First-principles data

Task: estimate the DFT-r2SCAN result for lutetium oxyfluoride (LuOF) (space group R3̄m, rhombohedral).
Answer: D_calc 9.31 g/cm^3, energy relative to competing phases 14 meV per atom and E_coh 6.77 eV per atom

Task: estimate the DFT-r2SCAN result for As2 Pd2 Rb1 (space group I4/mmm, tetragonal).
Answer: D_calc 6.15 g/cm^3, E_coh 3.42 eV per atom and total density of states (TDOS) at E_F 0.481 per eV per atom

Q: What does DFT-r2SCAN give for Ni1 S2 Zr1 (space group P3m1, trigonal)?
A: The D_calc is 5.23 g/cm^3, the energy relative to competing phases is -3 meV per atom, the E_coh is 5.44 eV per atom and the total density of states (TDOS) at E_F is 0.03 per eV per atom.

Q: What does DFT-r2SCAN give for Al3 Ni5 Si7 (space group C2, monoclinic)?
A: The D_calc is 4.74 g/cm^3, the energy relative to competing phases is -13 meV per atom, the E_coh is 4.94 eV per atom and the total density of states (TDOS) at E_F is 0.18 per eV per atom.

Task: estimate the r2SCAN+rVV10 result for Ge2 Ni2 Sr1 (space group I4/mmm, tetragonal).
Answer: D_calc 6.63 g/cm^3, energy relative to competing phases -17 meV per atom, E_coh 4.51 eV per atom and total density of states (TDOS) at E_F 0.60 per eV per atom

Task: estimate the DFT-PBE result for Ge1 Te1 Zr1 (space group Cmcm, orthorhombic).
Answer: D_calc 6.07 g/cm^3, energy relative to competing phases 8 meV per atom, E_coh 4.90 eV per atom and total density of states (TDOS) at E_F 0.25 per eV per atom
Experimentally, Ge1 Te1 Zr1 (tetragonal, P4/nmm) has a density of 7.66 g/cm³ (X-ray density).

Q: What does r2SCAN+rVV10 give for perovskite CaNiH₃?
A: The D_calc is 3.98 g/cm^3, the energy relative to competing phases is -51 meV per atom, the E_coh is 3.36 eV per atom and the total density of states (TDOS) at E_F is 0.16 per eV per atom.

Task: estimate the DFT-HSE06 result for La2 O4 Pr2 Se3 (space group Amm2, orthorhombic).
Answer: D_calc 6.25 g/cm^3 and energy relative to competing phases -2 meV per atom

Task: estimate the DFT-r2SCAN result for Mo4 P5 Re1 (space group Amm2, orthorhombic).
Answer: D_calc 8.40 g/cm^3, energy relative to competing phases 36 meV per atom, E_coh 5.29 eV per atom and total density of states (TDOS) at E_F 0.32 per eV per atom

Task: estimate the DFT-r2SCAN result for Tm3Y2Pd2Tl (space group I-42m).
Answer: D_calc 9.08 g/cm^3, energy relative to competing phases 29 meV per atom and total density of states (TDOS) at E_F 0.91 per eV per atom

Task: estimate the DFT-r2SCAN result for ZnTiV2O8 (space group C2/m).
Answer: D_calc 3.92 g/cm^3, energy relative to competing phases 24 meV per atom and E_coh 5.75 eV per atom

Q: What does r2SCAN+rVV10 give for Cu4I3Cl (space group P-43m)?
A: The D_calc is 5.63 g/cm^3, the energy relative to competing phases is 54 meV per atom and the E_coh is 3.02 eV per atom.

Task: estimate the DFT-r2SCAN result for Li3BiO3 (space group R-3).
Answer: D_calc 4.97 g/cm^3 and E_coh 3.88 eV per atom

Q: What does DFT-r2SCAN give for Bi1 F6 Pb1 Rb1 (space group I4mm, tetragonal)?
A: The D_calc is 6.43 g/cm^3 and the E_coh is 3.90 eV per atom.

Task: estimate the DFT-r2SCAN result for Pd2 Si2 Th1 (space group I4/mmm, tetragonal).
Answer: D_calc 9.32 g/cm^3, energy relative to competing phases -78 meV per atom, E_coh 5.66 eV per atom and total density of states (TDOS) at E_F 0.42 per eV per atom

Task: estimate the DFT-r2SCAN result for lithium orthotantalate (Li₃TaO₄) (space group P2/c, monoclinic).
Answer: D_calc 5.93 g/cm^3, energy relative to competing phases -25 meV per atom and E_coh 5.72 eV per atom